DFT results

Formula; Space group; Case; Method; Remark; Energy of formation [eV per atom]; measured
tetragonal Ru3GeSi2; No. 123; -; LDA; doubtful: it includes the strain energy of another functional's geometry; -0.5; -
monoclinic MgZn3S2Te2; No. 6; -; r2SCAN+D3(BJ)-ATM; -; -0.8; -
orthorhombic GeSb2Te4 (GST124); No. 55; isolated sheet, 1-layer slab; MACE-MPA-0 (machine-learned potential); doubtful: it includes the strain energy of another functional's geometry; 0.0; -
rhombohedral Zr3C; No. 166; -; HSE06; doubtful: it includes the strain energy of another functional's geometry; -0.5; -
rhombohedral ordered Sn0.25Ge0.75; No. 148; -; r2SCAN+SOC; doubtful: it includes the strain energy of another functional's geometry; 0.2; -
tetragonal TiPtNiZn; No. 119; -; WC; doubtful: it includes the strain energy of another functional's geometry; -0.6; -
Ge2BiSb3Te8; Pm; -; MACE-MPA-0 (machine-learned potential); doubtful: it includes the strain energy of another functional's geometry; -0.2; -
BaPb3Se3S; I4/mmm; -; r2SCAN; -; -1.1; -
SrAs2O6; P63/mcm; -; r2SCAN; -; -1.9; -
tetragonal RhPt2Zn; No. 139; -; r2SCAN; -; -0.3; -
orthorhombic PtAgHg3Cu3; No. 47; -; HSE06; doubtful: it includes the strain energy of another functional's geometry; 0.0; -
orthorhombic LaY4Bi4Sb; No. 71; -; r2SCAN; -; -1.2; -
orthorhombic In2AsPS6; No. 44; -; SevenNet-l3i5 (machine-learned potential); -; -0.1; -
LaYS2; R-3m; -; PET-MAD-S 1.6 (machine-learned potential); -; -2.4; -
rhombohedral Ge3C; No. 166; -; BEEF-vdW; doubtful: it includes the strain energy of another functional's geometry; 0.6; -
beta-zinc diphosphide; No. 14; -; LDA; doubtful: it includes the strain energy of another functional's geometry; -0.2; ZnP2 (phase not stated): formation enthalpy -101.7 kJ/mol, or -0.3513 eV/atom (298 K)
triclinic La4Y3ScO12; No. 2; -; PBEsol; -; -3.6; -
cubic Sr2UCoO6; No. 225; -; HSE06; -; -2.7; -
rhombohedral CsTlO2; No. 166; -; r2SCAN; -; -1.1; -
monoclinic Sb2SeTe2; No. 12; -; rev-vdW-DF2; -; -0.2; -
orthorhombic BaMo2F8; No. 71; -; r2SCAN; not the ground state; -3.0; -
tetragonal Pd4As; No. 114; -; HSE06; doubtful: it includes the strain energy of another functional's geometry; -0.5; -
orthorhombic MgZn2Se2Te; No. 44; -; r2SCAN+SOC; doubtful: it includes the strain energy of another functional's geometry; -0.9; -
rhombohedral TiCr3CuTe8; No. 160; -; HSE06; -; -0.5; -
monoclinic MnAsSe4; No. 12; isolated sheet, 1-layer slab; r2SCAN+rVV10; doubtful: it includes the strain energy of another functional's geometry; -0.3; -
tetragonal ScHfCu; No. 107; -; MS-B86bl; doubtful: it includes the strain energy of another functional's geometry; -0.1; -
tetragonal Hf4MnFe3; No. 123; -; PBEsol; -; -0.3; -
tetragonal Cs2SCl4Br2; No. 139; -; r2SCAN+D3(BJ)+SOC; -; -1.3; -
monoclinic ordered WSe1.5Te0.5; No. 6; isolated sheet, 1-layer slab; rev-vdW-DF2; -; -0.3; -
hexagonal MnS2 (manganese disulfide); No. 186; isolated sheet, 1-layer slab; MACE-MPA-0 (machine-learned potential); doubtful: it includes the strain energy of another functional's geometry; -0.6; -
monoclinic Mg2TaN3; No. 12; -; HSE06; doubtful: it includes the strain energy of another functional's geometry; -1.2; -
tetragonal TaV2Co5; No. 139; -; TM; doubtful: it includes the strain energy of another functional's geometry; -0.2; -